Calculated properties

[HSE06 (partly with r2SCAN force constants) + T-matrix and Boltzmann transport] 4H-silicon carbide in No. 186, Fe on the C site (FeC), polytype 4H, Fe relaxed away from the quasi-cubic C position, resembling a vacancy–interstitial pair, 1×10²⁰ neutral defects per cm³, mean over directions (remark: the same calculation in r2SCAN missed its lab check; from a small supercell, whose images affect the defect strongly): phonon thermal conductivity at 200 K = 271 W/mK, phonon thermal conductivity at 400 K = 121 W/mK, phonon thermal conductivity at 600 K = 84.8 W/mK